Calculated properties

calcite-type scandium orthoborate, (10-14) face | r2SCAN | ionization potential 7.10 eV
Y6OsO12 (R-3), (0001) face | r2SCAN | ionization potential 4.90 eV
Sr2ZnGe2OS6 (P-421m), (201) face | r2SCAN+rVV10 | ionization potential 5.68 eV
Mg3Ti2O7 (Cmc21), (110) face | r2SCAN | ionization potential 6.73 eV
Y2ZnO4 (Fd-3m), (100) face | r2SCAN | ionization potential 5.11 eV
HfSnTe4 (Cmc21), (010) surface | r2SCAN+rVV10 | ionization potential 4.65 eV
Hg2SeS (P-4m2), (110) surface | LDA | ionization potential 5.50 eV
Ba2ZnO3 (C2/c), (10-1) face | r2SCAN | ionization potential 3.61 eV
Tl6Si2O7 (P-3), (10-10) face | r2SCAN | ionization potential 4.43 eV
In2SbAs (I-42d), (110) face | r2SCAN+rVV10 | ionization potential 4.93 eV
Sr3CdO4 (Cmmm), (201) face | r2SCAN | ionization potential 3.96 eV
Sr2Si5N8 (Pmn21), (100) surface | r2SCAN+rVV10 | ionization potential 5.46 eV
Cs2Li2TiO4 (P-1), (101) face | r2SCAN | ionization potential 3.88 eV
Mg3TeSe2 (Cmc21), (110) surface | r2SCAN+rVV10 | ionization potential 6.43 eV
tin(II) tetrachloroaluminate (C2/c), (100) face | r2SCAN+rVV10 | ionization potential 7.78 eV
GaVO4 (I-4), (100) surface | r2SCAN | ionization potential 8.60 eV